Simulation summary

reaction [Cd(H2O)7]²⁺ + C5H7O2⁻ ⇌ [Cd(C5H7O2)(H2O)4]⁺ + 3 H2O in aqueous solution, ligand, in any protonation state: acetylacetonate; PBE0-D3(BJ)/SMD//B3LYP-D4 with 12 explicit outer waters (remark: the same calculation in ωB97M-V/SMD missed its lab check; the method's mean absolute error on like measurements is 2.2 log units); log stability constant (log₁₀ K) at 25 °C 8.0
bare (0001)-oriented ruthenium surface, surface Ru atom (bonded to 9 Ru, and to N and Ta of the adsorbate; 0.2 Å above the adsorbate-free surface's top heavy atom; one of 3 alike) beside the adsorbed product of the step Ta(NMe2)5 → Ta(NMe2)4* + NMe2*, surface coverage 0.99 nm⁻²; PBEsol ΔSCF on r2SCAN+rVV10 geometries (remark: its lab check passed, but had no case like this; the product may have lower forms); EB(Ru 3d5/2) (EF = 0, calibrated to one experimental line) 279.84 eV; Ru 3d5/2 BE shift from the substrate signal -0.15 eV
(111) facet of In2O3 in the bixbyite structure, hydroxylated to 3.4 bridging OH per nm², surface In atom (bonded to 5 O, and to S of the adsorbate; 1.6 Å below the adsorbate-free surface's top heavy atom) beside reacted EtSH (split into C2H5S (on In) and H (on O)), surface coverage 0.56 nm⁻²; HSE06 ΔSCF on r2SCAN+rVV10 geometries (remark: its lab check passed, but had no case like this; other products may be lower); In 3d5/2 BE shift from the substrate signal 0.39 eV
Pt (111), bare, reaction HfCl4 → HfCl3* + Cl* at a full inhibitor layer of acetylacetone (enol) (bound by Hacac → C5H7O2* + ½ H2; 2.4 per nm²), less one molecule per cell,, 1.67 nm² slab cell, gas phase at 10 Pa; transition-state theory on r2SCAN+rVV10 (remark: not checked against measurements; from a constrained structure, not a true saddle; the product can fall back, so it assumes a further step that takes 1 s; with estimated vibrations); log10(net TOF / s⁻¹) at 150 °C, without competing reactions -3.2; log10(net TOF / s⁻¹) at 250 °C, without competing reactions -2.4; log10(net TOF / s⁻¹) at 350 °C, without competing reactions -1.8
gas-phase reaction Mn(dmamp)2 → Mn(dmamp) + dmamp, dmamp: 1-dimethylamino-2-methyl-2-propoxo; a collision-limit estimate on ωB97M(2)//PBE0-D3(BJ) (remark: not checked against measurements; the functionals disagree widely); log10 k∞ (s⁻¹), upper bound, 200 °C -26.0; log10 k∞ (s⁻¹), upper bound, 300 °C -17.7; log10 k∞ (s⁻¹), upper bound, 400 °C -11.8
Ca–Br pair (neutral atoms, isolated), lowest-energy state found, separate α and β spatial orbitals; scalar-relativistic r2SCAN; total spin squared ⟨S²⟩ at an interatomic distance of 2 Å 0.75; total spin squared ⟨S²⟩ at an interatomic distance of 2.2 Å 0.75
gaseous WFCl⁺, quartet, cation of: chlorofluorotungsten; ωB97X-D3(BJ); R_W–F 1.801 Å; R_W–Cl 2.164 Å; angle between the W–Cl and W–F bonds 148 deg
the reaction Ta(NH)Cl4* → Ta(NH)Cl3* + Cl* on N-terminated ε-TaN(10-11); harmonic transition-state theory on optB88-vdW//rev-vdW-DF2 (remark: the same calculation in rev-vdW-DF2 missed its lab check on barriers; the path may not begin at the reactant's pose); lg(k_rev/s⁻¹) at 300 °C, site-normalised, unit coverages 1.0
cleavage of hydrogen from surface-bound CH3CCHCCH3, with CH3CCHCCH2 and H both staying adsorbed, on RuAl(100) terminated by aluminum; harmonic transition-state theory on RPBE//rev-vdW-DF2; log10 k_fwd (s⁻¹) at 200 °C 0.2; log10 k_fwd (s⁻¹) at 300 °C 2.3; log10 k_fwd (s⁻¹) at 400 °C 3.8; lg(k_rev/s⁻¹) at 300 °C, site-normalised, unit coverages 2.9
gas-phase dissociative electron capture by [MoO2Cl2(py)] producing O⁻ and neutral [MoOCl2(py)], py: pyridine; r2SCAN-D4//ωB97X-D3(BJ) (remark: not checked against measurements; a ground state's spin is unsure); thermodynamic threshold (T = 0 K) 4.37 eV
clean GaAs (110), reaction Bi (adatom) + As (top layer) → Bi (top layer) + As (adatom) (an adatom's exchange into the top layer), lateral cell area of 1.35 nm²; transition-state theory on r2SCAN+rVV10 (remark: not checked against measurements; a lower path may exist); log10[k(400 °C)/s⁻¹] 0.7; log10[k(550 °C)/s⁻¹] 2.8; log10[k(700 °C)/s⁻¹] 4.3
β-Si3N4(0001) with 6.0 NH2 and 6.0 NH per nm², reaction Mo(CO)6 → Mo(CO)5* + CO (neutral ligand's displacement), 1.50 nm² cell; transition-state theory on ωB97M-V//r2SCAN+rVV10 (remark: not checked against measurements); log10 of the rate in s⁻¹ per unoccupied site for gas-phase reactant at 1 Torr crossing the barrier at 100 °C -12.1; log10 of the rate in s⁻¹ per unoccupied site for gas-phase reactant at 1 Torr crossing the barrier at 200 °C -9.3; log10 of the rate in s⁻¹ per unoccupied site for gas-phase reactant at 1 Torr crossing the barrier at 300 °C -7.5; log10 of the rate in s⁻¹ per unoccupied site for gas-phase reactant at 1 Torr crossing the barrier at 400 °C -6.2; common logarithm of the rate constant in s⁻¹ for the adsorbed reactant to cross the barrier at 100 °C -5.6; common logarithm of the rate constant in s⁻¹ for the adsorbed reactant to cross the barrier at 200 °C -1.8
gas-phase dissociative ionization e⁻ + WCp(CO)2(NO) → W(CO)2(NO)⁺ + Cp + 2 e⁻; ωB97M-V//ωB97X-D3(BJ) (remark: not checked against measurements); thermodynamic threshold (T = 0 K) 12.63 eV
D023 Pd3Tl, r2SCAN-optimized geometry; LAK + Boltzmann transport with a constant relaxation time (remark: the same calculation in r2SCAN missed its lab check on Hall coefficients for a constant mean free path); weak-field ordinary Hall coefficient at 295 K with the magnetic field along the a axis 9.54 ×10⁻¹⁰ m³/C; 295 K low-field ordinary Hall coefficient (B along c, electrons negative, holes positive) -1.63 ×10⁻¹⁰ m³/C; direction-averaged ordinary low-field Hall coefficient RH at 295 K (negative for electrons) 5.82 ×10⁻¹⁰ m³/C
the first intermediate in the aqueous cleavage of the Si-Si bond of Si(OH)3-SiH3 (a cluster model of silicon) by water (helped by NH3), 3 further explicit waters, etchant at 1 mol/L, associative path; at this point: adduct; B3LYP-D4/C-PCM; length of the Si–Si bond to the leaving group 2.367 Å
interstitial H near the interface of SiO2 on Si0.75Ge0.25(001) strained to Si, 1.9 Å inside a-SiO2 from interface 2, coordinated by 1 O (q = +1) or 1 Si (q = -1); DFT-r2SCAN (remark: one site in one model; shallow levels aren't counted; a lower state of another sort isn't counted; its depth differs with its charge); stable charge state at the VBM of Si0.75Ge0.25 1 e; thermodynamically stable charge state at EF = E_CBM in Si0.75Ge0.25 -1 e